Simulation summary

compound; symmetry; case; functional; result
alpha-Sn; Fd-3m; -; DFT-PBEsol; near-Fermi-level density of states (DOS, window half-width ≈ 0.4 eV) 0.090 states/eV per atom
CsNa2SbSe4; I-42m; -; DFT-PBEsol; "c33 20.34 GPa; c44 5.59 GPa; polycrystalline Poisson's ratio ν (Hill average) 0.326; isotropic aggregate VP 2.658 km s⁻¹; vt (polycrystal) 1.350 km s⁻¹; θD from the mean sound velocity 140.6 K"
Ga4PAs2Sb; R3m; -; DFT-PBEsol; "lowest zone-center optical phonon frequency (negative if imaginary) 40.63 cm-1; orientation-averaged phonon thermal conductivity at room temperature 19.28 W/m·K; lattice thermal conductivity perpendicular to the c axis at room temperature 21.55 W/m·K; c-axis component of the lattice thermal conductivity tensor at room temperature 14.76 W/m·K; average lattice thermal conductivity of the isotopically pure crystal at room temperature 19.70 W/m·K"
CoCuPd8; Cmmm; at 3 GPa; SevenNet-0 (machine-learned potential); volume per atom 14.4 A^3/atom
Sn2RuNiLa; I-4m2; -; LDA (VWN); theoretical bandgap 0.00 eV
NaPbSeCl; R3m; -; MS2; average electron effective mass 0.35 m₀
NbTa2Ti3C6; P-3m1; -; DFT-r2SCAN; "basal-plane ρe-ph at room temperature 18.24 micro-ohm cm; phonon-limited electrical resistivity ρc at room temperature 19.34 micro-ohm cm; electron-phonon coupling constant λ 0.553; conduction-electron mean free path at room temperature 5.825 nm"
BSi2P; I-42d; at 4 GPa; DFT-HSE06; volume strain εV -2.900 %